DFT results

When ScIn$_{3}$S$_{6}$ in I4$_{1}$/amd is calculated with r2SCAN meta-GGA, the static ε$_{r}$ is 13.2.
When AgVS$_{2}$ in P6$_{3}$/mmc is calculated with r2SCAN meta-GGA, the maximum local moment m$_{max}$ is 0.88 Bohr magnetons, the saturation magnetic polarisation J$_{s}$ is 0.00 T, the absolute DOS spin polarization at E$_{F}$ is 0.00 % and the energy by which FM order is favored over the best competing order is -29 meV per magnetic atom.